Simulation summary

Within r2SCAN+rVV10, the reaction SiH4(g) → SiH3* + H* (dissociative adsorption) at two neighbouring top atoms (bare Si and bare Si) on H/Si(111) surface, H-covered everywhere but the reaction site (1.15 nm² supercell) (remark: this method missed its lab check on barriers) is found to have an E<sub>a</sub> from the adsorbed state of 0.17 eV, a transition-state energy relative to the separated reactants of -0.03 eV, a reverse barrier height E<sub>b</sub>,rev of 2.47 eV and an E<sub>a</sub>,overall (largest energy increase from any state to a later one) of 0.17 eV.